Simulation summary

Compound; Space group; System; Functional; Remark; Result
SiO2-covered Si(001) (model #3); -; "Si atom (bonded to 1 O at 1.64 Å and 3 Si at 2.30 to 2.37 Å; bonded to the added O; 0.8 Å into the Si from the interface) at a Si dangling bond (backed by three Si, a centre of the Pb family) with added OH (charge 0; 0.3 Å into the Si from the interface) in a stack"; r2SCAN ΔSCF on HSE06 geometries; "atoms' shifts narrowly missed their lab check; one small model of the interface; includes a wider rearrangement of the stack; atoms move off their sites; the frozen core made Si's shifts 12% too large in test molecules"; Si 2p core-level shift relative to the mean binding energy inside defect-free Si 0.57 eV
SiO2/4H-SiC structure (polar faces) after nitridation; -; "Si atom (bonded to 4 O at 1.61 to 1.64 Å; 6.1 Å into the amorphous SiO2 from the interface at the Si face (0001) of 4H-SiC) in a stack"; PBEsol ΔSCF on HSE06 geometries; "atoms' shifts narrowly missed their lab check; one small model of the interface; the frozen core made Si's shifts 12% too large in test molecules; includes this model's interface dipole"; "Si 2p binding energy shift relative to the average inside the 4H-SiC 2.63 eV; initial-state contribution to the Si 2p core-level shift relative to the mean line inside the 4H-SiC 1.06 eV; final-state (relaxation) component of the Si 2p chemical shift referenced to the mean peak position inside the 4H-SiC 1.57 eV"
diamond cubic Si; Fd-3m; interstitial Na, charge +1, atom: Si with 4 Si at 2.32 to 2.44 Å and 1 Na at 2.50 Å, 2.5 Å from the defect; HSE06 ΔSCF on r2SCAN geometries; "such values missed their lab check; one k-point can split like atoms by about 0.3 eV; the frozen core may make Si's shifts 10 to 20% too large"; Si 2p core-level binding energy shift from the defect-free crystal 0.52 eV